{"formula": "Ta2TiC3", "sg": "Immm", "case": "(001) surface, 14.1 Å film", "xc": "r²SCAN", "remark": "doubtful: it includes the strain energy of another functional's geometry", "surface energy [J/m2]": 3.83}
{"formula": "MnFe (110)", "sg": "Pm3̄m", "case": "slab thickness = 5.9 Å", "xc": "PBEsol", "surface energy [J/m2]": 3.15}
{"formula": "TaTiSi₄ (010)", "sg": "Amm2", "case": "slab thickness = 3.5 Å", "xc": "LDA", "remark": "doubtful: it includes the strain energy of another functional's geometry", "surface energy [J/m2]": 2.45}
{"formula": "rubidium graphite (RbC₈)", "sg": "P6/mmm", "case": "(101̄0)-oriented surface, slab thickness = 12.8 Å", "xc": "PW91", "remark": "doubtful: it includes the strain energy of another functional's geometry", "surface energy [J/m2]": 2.49}